* amorphous InGaZnO4, O atom (neighbours Ga at 1.85 Å (which has 4 O), In at 2.05 Å (5 O), Zn at 2.09 Å (5 O); 2.68 Å from the defect) at an O vacancy (charge +2; the missing O was bonded to 1 In, 1 Ga and 1 Zn; nearest metals Ga at 2.3 Å, In at 2.5 Å, Zn at 2.7 Å, Ga at 2.7 Å and Ga at 3.2 Å), 1 eV broadening, energy scale calibrated to ZnO's measured peak: r2SCAN with a full core hole (remark: such values missed their lab check; a learned potential made the glass) E_onset (O K-edge, σ = 0.25 Mb) 531.35 eV, O K-edge XAS intensity-weighted average energy (IWAE, 528–548 eV) 538.61 eV, energy position of peak 1 of 4 in the O K-edge X-ray absorption near-edge structure 533.4 eV, O K-edge XAS peak position (peak 2 of 4) 535.1 eV, energy of the 3rd of 4 absorption maxima at the oxygen K edge 539.1 eV, O K-edge NEXAFS peak position (4th of 4) 544.5 eV